DFT results

Formula & Symmetry & Theory & Remark & Result \\
\hline
Co1 Mn1 O4 & C2/m, #12 & r2SCAN+U+rVV10 & - & conduction-band effective mass 1.10 m0 \\
BiMn2Se4 & Cmcm & HSE06 & - & calculated E$_{g}$ (one spin channel) 1.66 eV \\
Ag1 Pt2 Zr1 & P4/mmm, #123 & r2SCAN & - & formation energy -0.79 eV atom⁻¹ \\
Ba2 Cu1 Li7 N4 & Imm2, #44 & r2SCAN shifted to the HSE06 gap & - & long-wavelength index of refraction 2.52; high-frequency relative permittivity 6.35; RI at 589 nm 2.69; static electronic birefringence 0.341; birefringence value (Δn) at λ = 589 nm 0.484; absorption threshold for vertical transitions at α = 1 μm⁻¹ 1.40 eV \\
Ag2 Al1 In1 & C2/m, #12 & r2SCAN & - & reflectivity at 450 nm 77 %; reflectivity at 550 nm 76 %; reflectivity at 633 nm 76 %; reflectivity at 650 nm 75 % \\
C$_{6}$H$_{15}$F$_{4}$NS & P-1, #2 & r2SCAN+rVV10 & - & mean Bader basin volume V$_{Bader}$ of C 8.4 Å^3; mean Bader basin volume V$_{Bader}$ of H 6.3 Å^3; mean Bader basin volume V$_{Bader}$ of N 8.3 Å^3; mean Bader basin volume V$_{Bader}$ of S 9.7 Å^3; mean Bader basin volume V$_{Bader}$ of F 14.1 Å^3 \\
YCoSi & Pnma & r2SCAN & - & unscreened plasma frequency 2.17 eV; rms Fermi velocity ⟨v_F²⟩^(1/2) 2.09 ×10⁵ m/s; product of resistivity and mean free path 23.4 ×10⁻¹⁶ Ω m²; min. plasma freq. 1.80 eV; ω$_{p}$,max 2.61 eV; ρ × λ (best axis) 16.6 ×10⁻¹⁶ Ω m² \\
Sc2TaRu5Si2 & P4/mbm & r2SCAN & - & reflectivity at 450 nm 52 %; reflectivity at 550 nm 51 %; reflectivity at 633 nm 48 %; reflectivity at 650 nm 47 % \\
C$_{12}$H$_{12}$Cl$_{3}$FN$_{4}$O$_{3}$S & P1, #1 & r2SCAN + SOC & - & spin-orbit-induced spin splitting in the valence band 1 meV; CB spin splitting 0.00 meV \\
Ca2Ge3O8 & C2/m & r2SCAN shifted to the HSE06 gap & - & n (λ = 589 nm, E at 5° to a) 1.81; principal refractive index at 589 nm (axis nearly normal to the ab plane) 1.83; refractive index for 589 nm light polarised parallel to the b-axis 1.84 \\
Co2 Ga1 Ge2 & C2/c, #15 & r2SCAN & - & unscreened plasma frequency 1.23 eV; rms Fermi velocity ⟨v_F²⟩^(1/2) 1.67 ×10⁵ m/s; product of resistivity and mean free path 63.1 ×10⁻¹⁶ Ω m²; min. plasma freq. 0.99 eV; ω$_{p}$,max 1.47 eV; ρ × λ (best axis) 53.9 ×10⁻¹⁶ Ω m² \\
C10H22O2Sn & P-1 & r2SCAN+rVV10 & - & mean Bader basin volume V$_{Bader}$ of Sn 24.7 Å^3; mean Bader basin volume V$_{Bader}$ of H 7.0 Å^3; mean Bader basin volume V$_{Bader}$ of C 8.3 Å^3; mean Bader basin volume V$_{Bader}$ of O 13.2 Å^3 \\
Na2Cr2SiSe6 & C2/m & r2SCAN & - & per-atom electron population of the occupied Cr(3d) states 4.7; Cr 3d-band center vs. VBM (occupied states) -1.93 eV; per-atom electron population of the occupied Si(3p) states 2.3; per-atom electron population of the occupied Se(4p) states 4.7; Se 4p-band center vs. VBM (occupied states) -2.54 eV \\
Ba1 Pd6 Sb4 & P-6m2, #187 & r2SCAN & - & K$_{0}$ 109 GPa \\
Nb2 Ta1 Ti4 & P-1, #2 & r2SCAN & - & nearest-neighbour Nb–Nb distance 2.72 Å; Ti–Nb nearest-neighbor distance 2.75 Å; nearest-neighbour Ti–Ti distance 2.78 Å; Ta–Nb nearest-neighbor distance 2.79 Å \\
Dy(H2PO2)3 & C2/m & r2SCAN+rVV10 & - & mean Bader basin volume V$_{Bader}$ of Dy 13.6 Å^3; mean Bader basin volume V$_{Bader}$ of H 9.9 Å^3; mean Bader basin volume V$_{Bader}$ of P 4.9 Å^3; mean Bader basin volume V$_{Bader}$ of O 18.2 Å^3 \\
Br4 I2 Rb2 Rh1 & Fmmm, #69 & HSE06 & - & largest magnitude of the magnetisation integrated over one I-centred atomic sphere 0.16 μB; largest magnitude of the magnetisation integrated over one Rh-centred atomic sphere 0.16 μB; largest magnitude of the magnetisation integrated over one Br-centred atomic sphere 0.12 μB \\
Cu1 La1 Ni3 & Imma, #74 & r2SCAN & - & per-atom electron population of the occupied La(5d) states 2.3; centre of gravity of the occupied La 5d states with respect to the Fermi energy -2.48 eV; per-atom electron population of the occupied La(4f) states 0.2; centre of gravity of the occupied La 4f states with respect to the Fermi energy -1.65 eV; per-atom electron population of the occupied Ni(3d) states 8.9; centre of gravity of the occupied Ni 3d states with respect to the Fermi energy -1.71 eV \\
Th2S3-type Ti$_{2}$O$_{3}$ & - & r2SCAN+U & - & C11 454 GPa; C12 81.0 GPa; C13 151 GPa; C22 378 GPa; C23 118 GPa; C33 362 GPa \\
C6 Ta5 V1 & C2/m, #12 & r2SCAN & - & maximum spin moment within an atomic sphere 1.09 μB \\
Pd6 Pt2 W1 & C2/m, #12 & r2SCAN & - & V$_{zz}$ at the W nucleus 6.33 ×10²¹ V/m²; η of the EFG at W 0.40 \\
Ca1 Cs4 Np3 O12 & Im-3m, #229 & r2SCAN+U & - & mean Bader basin volume V$_{Bader}$ of Cs 28.2 Å^3; mean Bader basin volume V$_{Bader}$ of Ca 12.9 Å^3; mean Bader basin volume V$_{Bader}$ of Np 14.1 Å^3; mean Bader basin volume V$_{Bader}$ of O 14.2 Å^3 \\
Fe1 Pt2 & I4$_{1}$/amd, #141 & r2SCAN & - & total magnetic moment per atom 1.34 μ_B/atom \\
In3 La3 Zn8 & Immm, #71 & r2SCAN & metallic, and in good metals electrons carry most of the heat & K/G 1.80; longitudinal sound velocity 4.06 km s⁻¹; shear-wave speed c$_{s}$ 2.29 km s⁻¹; average acoustic velocity 2.55 km s⁻¹; characteristic Debye temperature Θ 274 K; κ$_{L}$,min 0.63 W m⁻¹ K⁻¹ \\